Compound, Space group, Method, Average volume per atom [Å³/atom]
Y-Ni-Ga compound YNi4Ga8, "I4/mmm, No. 139", PBE, 14.7